crystal & space group & functional & volume [A^3/atom] \\
\hline
orthorhombic Cd4SnS3Se2 & Imm2, orthorhombic & DFT-HSE06 & 22.1 \\